HSE06 gives a nitrogen dopant on an oxygen site neighboring a nitrogen dopant on an oxygen site in o-HfO2 (space group #29) (charge +1, spin 1/2, on the O site with 3 Hf at a mean 2.10 Å and the O site with 3 Hf at a mean 2.10 Å, about C1 symmetry, nucleus: Hf with 5 O at 2.03 to 2.19 Å and 2 N at 2.05 to 2.19 Å, 2.05 Å from the atom with the most spin) (remark: the electron may be partly the host's own) a net spin on the atom (in its Voronoi cell) of -0.003 electrons and a net d spin on the atom (in its PAW sphere) of -0.006 electrons. r²SCAN+rVV10 gives the etch step (*N)2(*NH)Si(OH) + HCl(g) → (*N)2(*NH)SiCl + H2O(g) (HCl replacing OH) on β-Si3N4(0001) with 6.0 NH2 and 6.0 NH per nm² (1.50 nm² cell) a zero-point correction to the transition-state energy (relative to the separated reactants) of 0.11 eV and a zero-point correction to the reaction energy (from the separated reactants to the separated products) of 0.02 eV. DD-r²SCAN gives a beryllium dopant on a gallium site neighboring a gallium vacancy in As1 Ga1 (net magnetization 3 μB (q = -1), 2 μB (q = -2), metastable geometry for q = -1) (remark: the spin is unsure; the pair isn't bound at some charges; such values missed their lab check) an effective phonon energy (charge -1, along the -1/-2 configuration coordinate) of 11 meV, a relaxation energy (charge -2, from the geometry of charge -1) of 0.22 eV, a Huang Rhys factor (charge -2, from the geometry of charge -1) of 15, an effective phonon energy (charge -2, along the -1/-2 configuration coordinate) of 14 meV and an emission width at 0 K (electron capture at charge -1) of 0.15 eV. harmonic transition-state theory on rev-vdW-DF2 predicts that CH3OH(ads) → CH3O(ads) + H(ads) on Ru(10-15) at a PhEt precoverage of 1.8 nm⁻² (1.69 nm² cell, PhEt: ethylbenzene) (remark: this method missed its lab check on clean surfaces' barriers; any barrier to entering the layer is left out) has a log10 of the reaction probability per collision from the gas (300 °C, if the layer doesn't block it) of -0.2. ωB97X-D3(BJ) gives the gas-phase ligand exchange InH2Cl + SiH4 → InH3 + SiH3Cl a In-H distance (new bond in the first product) of 1.72 Å, a In-H Mayer bond order (new bond in the first product) of 0.96, a Hirshfeld charge on the In in the first product of 0.45 e, a Si-Cl distance (new bond in the second product) of 2.05 Å, a Si-Cl Mayer bond order (new bond in the second product) of 1.13 and a Hirshfeld charge on the Si in the second product of 0.34 e. rev-vdW-DF2 predicts that the band of the torsion of OH bonded to Si (the lower in wavenumber of 2 such; one mode per cell) at the reacting site after the step O-H* + SiMe3(OEt) → O-SiMe2(OEt)* + CH4 on amorphous SiO2 surface with 4.1 OH groups per nm² (cell covering 1.5 square nanometres) (remark: not checked against measurements; one small patch, and a learned potential made the glass; the product may have lower forms) has an infrared intensity (per cell, field normal to the surface) of 21 km/mol. ωB97M-V//ωB97X-D3(BJ) gives the gas-phase dissociative electron attachment e⁻ + YCp2H → YCp2⁻ + H (remark: not checked against measurements; spin-contaminated) a thermochemical threshold energy at 0 K of 2.97 eV. r2SCAN predicts that a Si dangling bond (backed by three O) with added NH2 near the interface of SiO2 on Si(110) (within non-crystalline SiO2, 4.3 Å from interface no. 2) (remark: one site in one model; this method missed its lab check) has a N-H bond length (charge state 0) of 1.005 Å, a harmonic N-H stretch wavenumber (charge state 0) of 3652 cm-1, an anharmonic N-H stretch wavenumber (charge state 0) of 3515 cm-1, a harmonic N-D stretch wavenumber (charge state 0) of 2668 cm-1 and an anharmonic N-D stretch wavenumber (charge state 0) of 2594 cm-1. PBEsol on rescaled r²SCAN geometries gives a free-standing [10-10] nanowire (d = 0.58 nm) of Nb1 Si2 (space group #180) (Nb5Si10 per period, 15 atoms in total) (remark: not checked against measurements; partly reconstructed from the ideal cut) an excess energy over the bulk crystal (0 K) of 1.432 eV/atom and an excess energy per nominal surface area (0 K) of 2.29 J/m². optB86b-vdW on r²SCAN geometries gives the magnesium interstitial in C1 N1 Ti2 (space group #141) (ordered alloy) (remark: not checked against measurements) a solution energy (against bulk Mg) of 8.67 eV. B3LYP-D4/C-PCM predicts that the fourth intermediate in the aqueous cleavage of the Si-N bond of Si(NH2)2(OH)-NHSiH3 (a cluster model of silicon nitride) by acid hydrolysis with H3O⁺ (2 further explicit waters, etchant at 1 mol/L, associative path; at this point: adduct) has a Si-N distance (bond to the leaving group) of 2.001 Å. PBEsol on HSE06 geometries gives N on O's site next to a vacancy of Al in θ-Al2O3 (space group C2/m) (charge +3, spin 1/2, on the Al site with 4 O at a mean 1.77 Å and the O site with 3 Al at a mean 1.83 Å, about Cs symmetry, nucleus: O with 3 Al at 1.78 to 1.86 Å, 3.75 Å from the atom with the most spin) an isotropic ¹⁷O hyperfine coupling a of -7.06 MHz, an axial ¹⁷O hyperfine coupling b (A∥ = a + 2b) of -2.15 MHz, a quadrupole coupling eQVzz/h of ¹⁷O of 3.40 MHz and a net spin on the atom (in its Voronoi cell) of 0.013 electrons. PBEsol on rescaled r²SCAN geometries predicts that a freestanding 0.29 nm (110) film of Si1 Ta2 (space group #140) (atomic layers: 3, termination: Ta on Si (both surfaces), as-cut outer layer spacing: 0.75 Å) (remark: this method missed its lab check on elements' work functions; the relaxation wasn't fully converged) has a work function of 4.11 eV. TASK on r²SCAN geometries gives magnesium-doped germanium (Fd-3m) with a substitutional dopant concentration of 3.4×10²⁰ cm⁻³ (0.781 at.%) (periodically repeated neutral dopants, lattice constants fixed at the undoped r2SCAN values, no SOC, L-point conduction band edge) (remark: the same calculation in HSE06 missed its lab check) a rise of the absorption edge (undoped host with as many holes in rigid bands) of 0.671 eV, an optical effective mass (undoped host with as many holes in rigid bands) of 0.267 m_e and a unscreened plasma energy (undoped host with as many holes in rigid bands) of 1.88 eV. HISS gives an iron dopant on a lanthanum site in hexagonal La2O3 (μ_tot(q = 0) = 5 μB, μ_tot(q = -1) = 4 μB) (remark: this method missed its lab check) a transition level above valence band (0/-1) of 3.40 eV and a transition level below conduction band (0/-1) of 2.49 eV. rev-vdW-DF2 gives atomic Si adsorbed on Si-terminated Mo3Si(110) precovered with 14.8 Si per nm² (1.35 nm² cell) (remark: this method missed its lab check on clean surfaces; the layer has a lower arrangement that the search missed) a formation energy (against SiH4(g) and H2(g)) of 0.20 eV and a change in adsorption energy from the clean surface (positive if weaker) of 0.77 eV. LAK on r²SCAN geometries gives an In atom (bonded to 6 O; 3.68 Å from the defect) at interstitial H (charge -1; as H on metal; nearest metals In at 1.7 Å, In at 2.0 Å, In at 3.1 Å, In at 3.5 Å and Ga at 3.7 Å) in amorphous 10:1:1 indium-gallium-zinc oxide (remark: such values missed their lab check, which had only other elements; a learned potential made the glass; usually not the lowest form at this charge) a quadrupole coupling C_Q of ¹¹⁵In of 174 MHz. PBEsol on rescaled r²SCAN geometries gives P bound to the N vacancy in N1 Ti2 (space group #136) (relative to the defect-free crystal, P adjacent to 6 Ti, PH3 as P source and H2 as by-product, pure N as reservoir for the removed N) (remark: not checked against measurements) a solution energy (without zero-point energy) of 3.28 eV and a solution energy (with zero-point energy from r2SCAN) of 3.13 eV. r²SCAN+rVV10//rev-vdW-DF2 predicts that the reaction Al(N(CH3)2)3* → Al(N(CH3)2)2* + N(CH3)2* on Al-terminated θ-CuAl2(001) precovered with 6.6 I per nm² (1.83 nm² of surface per periodic cell) (remark: the same calculation in rev-vdW-DF2 missed its lab check on clean surfaces' barriers; the surface itself rearranges; only an estimate, as no saddle converged; further bonds break past the saddle) has an activation barrier from the adsorbed reactant of 4.61 eV and an energy of the transition state relative to the gas-phase reactant of 3.80 eV. RPBE//rev-vdW-DF2 predicts that I* on Si-terminated IrSi(011) (b < a < c) pre-covered with 19.1 Ir nm⁻² (1.57 nm² of surface per periodic cell) (remark: the same calculation in rev-vdW-DF2 missed its lab check on clean surfaces; the surface itself rearranges) has an adsorption energy (negative if bound) of -2.44 eV and a change in adsorption energy from the clean surface (positive if weaker) of -0.30 eV. RPBE predicts that diffusion of ruthenium along the Σ3 (112)[1-10] symmetrical tilt grain boundary in face-centered cubic copper (remark: the same calculation in r2SCAN missed its lab check; may depend on the cell's width) has an activation energy in the easiest direction minus the bulk's of -0.93 eV and an activation energy in the easiest direction minus the bulk's, plus the segregation energy of -0.97 eV. rev-vdW-DF2 gives subsurface interstitial N under the stepped Rh(211) surface (the most weakly bound atom of an adsorbed layer of 5.6 N atoms/nm² (4 per cell), with the others left on the surface, most stable site up to 2.15 Å deep) a vibrational frequency of N in the fixed host (lowest of three modes) of 568 cm⁻¹, a vibrational frequency of N in the fixed host (middle of three modes) of 615 cm⁻¹ and a vibrational frequency of N in the fixed host (highest of three modes) of 673 cm⁻¹. r²SCAN ΔSCF on HSE06 geometries predicts that an O atom (bonded to 1 Ga at 1.84 Å, 1 Zn at 1.98 Å and 1 In at 2.04 Å; 2.6 Å from the defect's centre; 6.4 Å into the amorphous InGaZnO4 from the other interface) at an O vacancy with added F (charge +1; 6.3 Å into the amorphous InGaZnO4 from the interface) in a stack of non-crystalline Al2O3 layer over a non-crystalline InGaZnO4 underlayer (remark: atoms' shifts narrowly missed their lab check; one small model of the interface) has a core-level O 1s binding-energy shift (relative to the same atom without the defect) of 0.72 eV. RPBE-D3//r²SCAN+rVV10 predicts that SiH2(NHtBu)2 adsorbed on bare MgO(100) (0.71 intact molecules per nm²) (remark: not checked against measurements) has an adsorption energy (negative if bound) of -1.93 eV. harmonic transition-state theory on optB88-vdW//rev-vdW-DF2 gives H2O2* → OOH* + H* on EtCp-precovered Ir(111) (1.9 EtCp/nm²) (1.61 nm² of surface per periodic cell) (remark: the same calculation in rev-vdW-DF2 missed its lab check on clean surfaces' barriers; any barrier to entering the layer is left out) a log10 of the reaction probability per collision from the gas (300 °C, if the layer doesn't block it) of 0.0. PBEsol ΔSCF on r²SCAN geometries gives substitutional arsenic neighboring substitutional indium in Ge (at the measured lattice, charge 0, atom: Ge with 3 Ge at 2.42 to 2.43 Å and 1 In at 2.55 Å, 2.6 Å from the defect) (remark: such values missed their lab check; one k-point can split like atoms by about 0.3 eV) a core-level Ge 2p binding-energy shift (relative to the perfect crystal) of -0.33 eV. HSE06 on r²SCAN geometries gives an H atom (neighbours In at 2.11 Å (which has 6 O), In at 2.20 Å (5 O), In at 2.40 Å (5 O); nearest O at 2.44 and 2.61 Å) at interstitial H (charge -1; as H on metal; nearest metals In at 2.1 Å, In at 2.2 Å, In at 2.4 Å, In at 2.5 Å and In at 3.2 Å) in amorphous-phase In2O3 (remark: such values missed their lab check, which had only other elements; a learned potential made the glass; usually not the lowest form at this charge; includes a lasting rearrangement of the glass) a quadrupole coupling C_Q of ²H of -0.020 MHz and a field-gradient asymmetry η of 0.20. PBE0-D3(BJ) on r²SCAN+rVV10 geometries gives one Xe atom in hydrogenated amorphous silicon, with 10% H (modelled as H12Si108) (at one cell's lowest site, centred 2.13 Å from the nearest atom of the undisturbed glass, closest contact Xe to H 2.62 Å) (remark: not checked against measurements; a learned potential made the glass) a solution energy (from the free gas, negative if bound) of 0.35 eV. HSE06 on r²SCAN geometries predicts that diamond (Fd-3m) with Al on 1.56% of the C sites (2.8×10²¹ cm⁻³) (periodic array of neutral dopants, at the undoped r2SCAN lattice, no spin-orbit coupling) (remark: not checked against measurements) has a calculated band gap of the undoped host of 5.295 eV. r²SCAN ΔSCF predicts that a fluorine dopant on a sulfur site neighboring a phosphorus dopant on a sulfur site in molybdenite (MoS2) (space group #194) (2H polytype, at the measured lattice, charge 0, atom: F with 3 Mo at 2.20 to 2.23 Å and 1 S at 2.80 Å, part of the defect) (remark: such values missed their lab check, which had only other elements) has a core-level F 1s binding-energy shift (relative to F on S's site at charge -1) of 2.06 eV, an initial-state part of the F 1s shift (relative to F on S's site at charge -1) of 1.96 eV and a final-state (screening) part of the F 1s shift (relative to F on S's site at charge -1) of 0.10 eV. TASK gives an extra carbon atom in an interstitial position near the SiO2/SiC(1-100) boundary (4H polytype) (at a depth of 5.1 Å in amorphous SiO2 from interface 2, first shell of 1 O + 1 Si for defect charge +2 and 1 O + 2 Si for -2) (remark: one site in one model; a metastable level in HSE06; includes a wider rearrangement of the stack; the defect moves or rebonds away from this site; not converged with the cell's size; the same calculation in HSE06 missed its lab check) a transition level above valence band of 4H-SiC (+2/+1) of 1.12 eV. RPBE on rescaled r²SCAN geometries gives a free-standing [110] nanowire (d = 0.6 nm) of C1 Ta1 (space group #225) (Ta4C4 per period, 8 atoms in total) (remark: this method missed its lab check on elements' work functions; counted from a Fermi level inside its gap) a work function of 3.84 eV.